compound & space group & system & method & electronic density of states near the Fermi level (within about 0.2 eV) [states/eV per atom] \\
\hline
TiNbSi4 & F222 & (110) surface, 6.2 Å film & PBE & 0.597 \\